Formula	Symmetry	System	Theory	Remark	Result
Ru3Co3Ge2Si4	Amm2	neutral Ru vacancy (next to 2 Co, 4 Ge, 4 Ru and 4 Si), 36-atom cell, from the pure elements	hybrid DFT (HSE06)	doubtful: it includes the strain energy of another functional's geometry	formation energy 1.7 eV
CuGa2AsSe2 (010)	Cmc21	3.4 Å thin film	PBEsol+D3	-	electron affinity 3.7 eV
FeB	Cmcm	Sc substituting for Fe, 1 in every 12 substituted	hybrid DFT (HSE06)	-	density of states within about 0.4 eV of the Fermi level 0.254 states/eV per atom; spin polarisation near the Fermi level -18.86 %; net spin moment of the cell 27.31 μB; largest spin moment on one atom 2.821 μB
TiTa2Mo3	P4/mmm	neutral Mo vacancy (next to 8 Ta), 24-atom cell, μ_i = μ_i(pure element)	DFT-PBEsol	-	formation energy 3.3 eV
Ca2Au2Al	-	(100) film, about 15 Å thick (on the ordered crystal's own axes), with Hg for the outermost Au	vdW-DF-C09	-	calculated band gap 0.0 eV
CaPtF6	R-3	-	DFT (LDA)	-	calculated widest gap near the Fermi level 2.534 eV; calculated gap between filled and empty levels 2.534 eV
Nb4CrN5	I4/m	-	hybrid DFT (HSE06)	doubtful: it includes the strain energy of another functional's geometry	formation energy -1.0 eV per atom
CrFe4Al6	Immm	-	DFT-PBEsol	-	density of states within about 0.4 eV of the Fermi level 0.856 states/eV per atom; spin polarisation near the Fermi level -27.96 %; largest spin moment on one atom 2.597 μB; energy of mixing from Fe5Al6 and Cr5Al6 in the Immm structure 9.484 meV/atom
LiYB4H16	P-42m	neutral B vacancy, 44-atom cell, μ_i = μ_i(pure element)	r2SCAN+D3(BJ)	-	formation energy 2.8 eV
Ca2Mg4Zn	R-3m	-	hybrid DFT (HSE06)	-	calculated band gap 0.0 eV
LiBa2AgP2	P-6m2	Pd substituting for Li, 1 in every 4 substituted	DFT (r2SCAN)	doubtful	net spin moment of the cell 0.336 μB; largest spin moment on one atom 0.098 μB
Mg4Au3Ga (110)	P4/mmm	11.6 Å thin film	PET-OMat-S (machine-learned potential)	-	surface energy 0.7 J/m²
BaAuBiSe3	P21/m	-	vdW-DF-cx	doubtful: it includes the strain energy of another functional's geometry	formation energy -0.9 eV per atom
rock-salt GaN (110)	Fm-3m	13.4 Å thin film	DFT (r2SCAN)	-	surface energy 2.1 J/m²
FeCo3Pd2	P-3m1	-	PET-OMat-S (machine-learned potential)	-	formation energy 0.1 eV per atom
La6PS5 (010)	C2/m	12.4 Å thin film	r2SCAN+SOC	doubtful: it includes the strain energy of another functional's geometry	surface energy 1.0 J/m²